| Formula | Space group | Method | Computed energy gap [eV] |
|---|---|---|---|
| ScKTe2 | R3m | DFT (PBEsol) | 0.82 |